DFT results

With r2SCAN+rVV10, we obtain for a surface O atom (bonded to 2 Hf, and to B of the adsorbate; level with the adsorbate-free surface's top heavy atom) beside intact adsorbed BCl3 on pristine (001) facet of m-HfO₂ (θ = 0.95 nm⁻²) (remark: the surface is metastable, as it has a lower form; at best metastable, as a reacted form is lower; a bond of the surface opens) a minimum O–Hf bond length of 2.15 Å, an O-Hf bond length (max) of 2.22 Å and an O–B bond length to the adsorbate of 1.38 Å.